Computed values

wz-GaN with a cation-site Yb concentration of 33.3%, relaxed lattice parameters and positions (zero stress), one Ga32Yb16N48 SQS, no configurational averaging; r2SCAN (remark: the same calculation in HSE06 missed its lab check; 4f levels left out); computed band gap (counting any defect levels): 2.37 eV
zincblende AlN with 29.2% Sc cation substitution, relaxed lattice parameters and positions (zero stress), one Al34Sc14N48 SQS, no configurational averaging; r²SCAN+rVV10 (remark: the same calculation in HSE06 missed its lab check); computed band gap (counting any defect levels): 3.33 eV
polar orthorhombic (Pca21) ZrO2 with Mg on 3.12% of the cation sites and compensating vacancies on 1.56% of the O sites, (001) film at -1% biaxial strain, one quasi-random Zr31MgO63 cell; LDA (remark: not checked against measurements); computed band gap (counting any defect levels): 3.57 eV
Ti-site co-substituted SrTiO3 perovskite (1 Y + 1 Ta, 8-f.u. cell), relaxed to zero stress, lowest-energy configuration sampled, SG P1; DD-PBE0 on r²SCAN+rVV10 geometries (remark: not checked against measurements); computed band gap: 3.80 eV